Calculated properties

## ordered Ga₁.₅Al₁.₅N₂P [P3m1], neutral Ga-on-P antisite (site 1 of 2), 36-atom supercell
SG4 results
density of states within about 0.4 eV of the Fermi level: 0.091 states/eV per atom

## ScTi2Ga4 [I4/mmm], (101) surface, 12.5 Å film
r²SCAN+SOC results
density of states within about 0.2 eV of the Fermi level: 0.856 states/eV per atom

## FeNiGa₂ [P4/mmm], Ga-site Si, 1/16 substitution
HSEsol results
density of states within about 0.4 eV of the Fermi level: 0.230 states/eV per atom

## ordered Hf₀.₅Zr₁.₅AlC [P3m1], C-site F (next to 6 Zr), 1/8 substitution
HSE06 results
remark: doubtful: it includes the strain energy of another functional's geometry
substitution energy: -1.00 eV

## HfTiTe4 [Imma]
PBEsol results
density of states within about 0.4 eV of the Fermi level: 0.424 states/eV per atom
shear modulus (Hill average): 17.74 GPa
Young's modulus (Hill average): 46.15 GPa
Poisson's ratio (Hill average): 0.300
longitudinal speed of sound in a polycrystal: 2.920 km/s
transverse speed of sound in a polycrystal: 1.559 km/s

## CdI2-type TiTe₂
r²SCAN+D3(BJ) results
density of states within about 0.4 eV of the Fermi level: 0.458 states/eV per atom

## AgCu2Al [P4mm], neutral Cu vacancy (8-fold site), 32-atom cell, from the pure elements
PBEsol+D3(BJ) results
remark: doubtful: it includes the strain energy of another functional's geometry
defect formation energy: 1.23 eV

## Sn₄As₃S [Cmmm], neutral B at an interstitial site, 32-atom supercell
HSE06 results
density of states within about 0.4 eV of the Fermi level: 0.319 states/eV per atom

## MgH₂OCl₂(001) surface [Pnma], 5.6-Å-thick slab
r2SCAN results
ionization potential: 6.15 eV

## PdNi₃B₂ [Fmm2], neutral Pd-on-Ni antisite (site 2 of 2), 36-atom supercell, referenced to the pure elements
r²SCAN-L results
remark: doubtful: it includes the strain energy of another functional's geometry
defect formation energy: 0.83 eV

## TiAl2 [I41/amd], Ag substituting for Al (next to 8 Al and 4 Ti), 1 in 16
r²SCAN+SOC results
remark: doubtful: it includes the strain energy of another functional's geometry
substitution energy: 0.64 eV

## LaFe [R-3m], (11-20) surface, 5.9 Å film
HSE06 results
remark: doubtful
work function: 2.79 eV